Crystal & Case & Functional & Remark & Adsorbed water coverage [H2O per nm²] \\
\hline
(100) surface of α-PbO2-type (Pbcn) TiO2 & at a water chemical potential of -1.0 eV relative to the isolated molecule at 0 K, lowest termination found & r²SCAN+rVV10 & not checked against measurements & 3.7 \\